Within PBEsol on HSE06 geometries, the Ru_In defect in bixbyite In₂O₃ in Ia3̄ (charge +1, spin 1, on the In site with 6 O at a mean 2.18 Å, about Ci symmetry, nucleus: In with 6 O at 2.12 to 2.29 Å, 3.34 Å from the atom with the most spin, mean of 2 alike) (remark: the isotropic part lacks core polarization) is found to have an indium-115 isotropic HFC constant of 110 MHz and a ¹¹⁵In dipolar hyperfine coupling T (A∥ = A_iso + 2T) of 3.81 MHz.